{"compound": "PdHfS2", "space_group": "Pnma", "method": "r²SCAN", "shear modulus [GPa]": 45, "E-modulus [GPa]": 118}